Computed values

compound; case; method; remark; E_act (adsorbed reactants → TS) [eV]; barrier height measured from the separated reactants [eV]; back-reaction barrier from the surface-bound products [eV]
α-cristobalite SiO2(101) with a single-silanol density of 4.9 nm⁻²; "reaction O-AlMe2* + glycol → O-AlMe(OCH2CH2OH)* + CH4 (co-reactant's ligand exchange; following O-H* + AlMe3 → O-AlMe2* + CH4; the grafted Al is bonded to one O and one OH of the surface), computational cell spanning 1.63 nm^2"; RPBE//r2SCAN+rVV10; r2SCAN+rVV10 missed its lab check on barriers; 0.96; 0.30; 1.30